We ran DFT (PBE) on SnTiPb2O6 (I4mm, #107) and found that its me* is 0.73 m_e. We ran GLLB-SC on an isolated sheet of In2SeS (P3m1, #156) (layer count 2) and found that its me* is 0.21 m_e. We ran r²SCAN+D3(BJ) on Sb2SSeTe (R3m, #160) and found that its me* is 0.14 m_e. When Si2P2S (Cmc21, #36) is calculated with GLLB-SC, the me* is 0.36 m_e. When HfTi3S2O6 (C2/m) is calculated with DFT (PBE) (remark: doubtful), the me* is 0.32 m_e. When Pb2CaWO6 (I4/m) is calculated with r²SCAN+rVV10, the me* is 0.84 m_e. When an isolated sheet of BiSbS3 (C2/m, #12) (layer count 2) is calculated with r²SCAN+D3(BJ), the me* is 0.16 m_e. When a sheet of SiS2 (P42/nmc) (4 layers) is calculated with r²SCAN+D3(BJ), the me* is 0.27 m_e. When B2TaNbO8 (I-4m2, #119) is calculated with r2SCAN meta-GGA (remark: doubtful), the me* is 4.83 m_e. When a sheet of MgHgI4 (P21/m) (1 layer) is calculated with PBE+D3(BJ), the me* is 0.47 m_e. We ran PBE+D3 on an isolated sheet of GaIn3Se4 (Pm, #6) (layer count 2) and found that its me* is 0.15 m_e. When a sheet of Bi2Sb2SeS3Te2 (Pm) (2 layers) is calculated with PBE+D3(BJ), the me* is 0.12 m_e.